When Be_i at the Ga-terminated core of the 90° Shockley partial in cubic gallium antimonide [No. 216] (Burgers vector 1/6⟨112⟩, line along ⟨110⟩, glide plane (111), core structure: glide set, with the double-period reconstruction, one defect per 17.3 Å of line) is calculated with DFT (r2SCAN), the shortest interatomic distance from Be in the bulk crystal (charge state 0) is 2.46 Å, the Löwdin charge of Be in the bulk, charge state 0 is 1.31 e and the defect-induced volume change upon relaxation in the bulk, charge 0 is 4.2 Å3.
When interstitial Be at the threading edge (a-type) dislocation in AlN [P63mc] (Burgers vector 1/3⟨11-20⟩, line along [0001], glide plane (1-100), core structure: 4 ring, one defect per 10.0 Å of line) is calculated with DFT (r2SCAN), the shortest interatomic distance from Be in the bulk crystal (charge state +2) is 1.66 Å and the Löwdin charge of Be in the bulk, charge state +2 is 1.62 e.